Calculated properties

With DD-r2SCAN, we obtain for Cd_In–P_In in indium phosphide (InP) (charge-state-specific ground-state geometry) a lowest diagonal component of the elastic dipole tensor in its principal axes, for charge state -1 and a Fermi level at the valence band edge (positive if it swells the crystal) of -8.8 eV, an intermediate principal double-force moment of the defect (elastic dipole, positive = expansive), charge -1, Fermi level at the top of the valence band of -8.5 eV and an elastic dipole tensor, max. principal value (q = -1, EF at VBM, > 0 for expansion) of 1.1 eV.
Calculations on an O atom (neighbours Ga at 1.90 Å (which has 4 O), Ga at 1.96 Å (4 O), Zn at 1.99 Å (3 O), Zn at 2.19 Å (4 O); 2.9 Å from the defect) at an O vacancy with one H 2.5 Å away (charge 0; as H on metal; the missing O was bonded to 1 Ga and 2 Zn; the metals nearest to the vacant site are Ga at 1.6 Å, Zn at 1.7 Å, Zn at 2.3 Å, Ga at 3.2 Å and Ga at 3.4 Å) in amorphous Ga-Zn-O with Ga:Zn = 1:1 with LAK on r2SCAN geometries (remark: not checked against measurements; a learned potential made the glass; this form is never the stable one in HSE06) yield a ¹⁷O isotropic hyperfine coupling constant of -35.5 MHz, a smallest-magnitude ¹⁷O A-tensor principal component of -27.2 MHz, an intermediate-magnitude principal value of the ¹⁷O hyperfine tensor of -27.4 MHz and a largest-magnitude principal value of the ¹⁷O hyperfine tensor of -52.0 MHz.
With transition-state theory on r2SCAN+rVV10, we obtain for the reaction W-O + HBr → W-Br + H-O of one molecule with one W-O bond in amorphous phase of WO3 (typical site: r(W–O) = 1.69 Å, attacked W bonded to 5 O, leaving O bonded to 1 W) (remark: not checked against measurements; a learned potential made the glass; its cells are open ones, with large voids; may be several orders of magnitude too high; the search is unsure in glasses with a metal; the attacked bond doesn't fully break; no tunnelling or back reaction) a log10(k/s⁻¹) at 25 °C, with the molecule already next to the bond of -6.0 and a log10 of the number of reactions per bond per second at 25 °C when equilibrated with the gas at 1 bar of -6.1.
Calculations on Sc on Al's site in InAl7N8 [Cm] (an ordered alloy, on the 2a site with 4 N neighbours at a mean 1.91 Å, with the pure elements as reservoirs) with rev-vdW-DF2 with HSE06 band edges (remark: not checked against measurements) yield a formation energy for EF in the middle of the band gap of -0.08 eV and a ground-state defect charge for EF − EV = Eg/2 of 0.00 e.